a free-standing (001) film of 6 cation layers cut from polar orthorhombic (Pca21) HfO2, polar axis c, with 4 H2O taken up on each face and 1 × (H⁺ taken off on the positive face and H⁺ added on the negative face) per 26 Å² cell by PBEsol on r2SCAN+rVV10 geometries (remark: not checked against measurements; rough, as the bare film leaves this phase) → H₂O adsorption energy per cell relative to the bare film (negative = favorable) -8.600 eV
a free-standing (011) film of 8 cation layers cut from polar orthorhombic (Pca21) Hf0.5Zr0.5O2, polar axis c, Hf and Zr in alternate planes, 1×2 cell, with 3 × (F⁻ added on the positive face and O replaced by F on the negative face) per 75 Å² cell by PBEsol on r2SCAN+rVV10 geometries (remark: not checked against measurements; includes the effect of the field from its faces' net charge; rough, as the bare film leaves this phase) → energy change relative to the clean slab per surface charge pair added, with HF uptake and H₂O release (negative if favourable) -1.860 eV
free-standing (111) slab of cubic (Fm-3m) ZrO₂ with 5 cation layers, 45 Å² surface cell, 4 H₂O added to each of the top and bottom faces by r2SCAN+rVV10 (remark: this method missed its lab check; the film left that phase as it relaxed, and what it became depends on the search; the bare film was held to its symmetry) → [E(slab + n H₂O) − E(bare slab) − n E(H₂O)]/n -1.288 eV
a free-standing (0001) film of 2 cation layers cut from wurtzite (P63mc) GaN, 2×2 cell, with 3 × (OH⁻ added on the positive face and H⁺ added on the negative face) per 35 Å² cell by r2SCAN+rVV10 (remark: not checked against measurements; rough, as the bare film leaves this phase) → ΔE_rxn per pair of charges added to the faces (clean-slab reference, H₂O consumed, exothermic if negative) -1.877 eV